First-principles data

| crystal | system | method | remark | result |
|---|---|---|---|---|
| baddeleyite-type HfO₂ | H interstitial next to a F interstitial (Hᵢ–Fᵢ), net spin 1 μB at charge -1 and 0 μB at charge -2, in a metastable form at charge -1 | HISS | one charge is never the lowest (negative U); the pair isn't bound at some charges | ΔQ in the one-dimensional configuration coordinate diagram (-1/-2) 3.48 amu^½ Å; max. atomic displacement, -1/-2 0.48 Å |
| dissociation of C₁₀H₁₆N₂O₈ into H⁺ and C₁₀H₁₅N₂O₈⁻ in aqueous solution | ligand, in any protonation state: ethylenediaminetetraacetate | r²SCAN-D4/SMD//B3LYP-D4 with no outer waters and a literature proton hydration energy | the same calculation in ωB97M-V/SMD missed its lab check; the method's mean absolute error on like measurements is 3.4 log units | acidity constant pK_a at 25 °C 3.0 |
| diamond cubic Si | N interstitial next to Sn at a substitutional site (Nᵢ–Sn_{Si}), in its lowest form at each charge | DD-r²SCAN | - | lowest principal value of the force dipole tensor at defect charge q = 0 (positive when it dilates the crystal) -1.3 eV; second-largest principal component of the elastic dipole tensor for charge state 0 (positive if the defect expands the lattice) 11.3 eV; largest eigenvalue of the defect force-dipole tensor at charge 0 (positive when the defect expands the lattice) 20.4 eV |
| amorphous In-Ga oxide (In:Ga = 1:1) | Ga atom (bonded to 5 O; 3.83 Å from the defect) at an O vacancy (charge +2; the missing O was bonded to 3 In and 1 Ga; nearest metals In at 2.2 Å, Ga at 2.3 Å, In at 2.5 Å, In at 2.6 Å and Ga at 3.8 Å) | LAK on r²SCAN geometries | such values missed their lab check; a learned potential made the glass | ⁷¹Ga quadrupole coupling C_Q (eQV_zz/h) 19.8 MHz |